Computed values

Compound & System & Method & Remark & Result \\
\hline
amorphous Si₃N₄ bearing 4.3 NH₂ groups and 4.3 NH groups per square nanometer & N atom (bonded to 2 C and Mo; 1.8 Å above the adsorbate-free surface's top heavy atom) of intact adsorbed Mo(NMe2)4, areal coverage of 0.86 per square nanometer & r2SCAN ΔSCF on r2SCAN+rVV10 geometries & its lab check passed, but had no case like this; one small patch, and a learned potential made the glass; the surface is metastable, as it has a lower form; partly dissociated, with a bond stretched by over 18%; a bond of the surface opens & core-level N 1s binding energy (from the vacuum level of the adsorbate-free surface, calibrated to one measured line) 402.60 eV; core-level N 1s binding-energy shift (relative to the substrate's own line) 1.58 eV; initial-state part of the N 1s shift (relative to the substrate's own line) 1.72 eV; final-state (screening) part of the N 1s shift (relative to the substrate's own line) -0.14 eV \\
dehydrated a-SiO₂ surface carrying free OH groups (1.4 per nm²) alongside strained, exposed Si atoms & N atom (bonded to 2 C and Hf) of intact adsorbed HfCp(NMe2)3, areal coverage of 0.69 per square nanometer & PBEsol ΔSCF on r2SCAN+rVV10 geometries & its lab check passed, but had no case like this; one small patch, and a learned potential made the glass; the surface is metastable, as it has a lower form; partly dissociated, with a bond stretched by over 18% & core-level N 1s binding energy (from the vacuum level of the adsorbate-free surface, calibrated to one measured line) 404.46 eV \\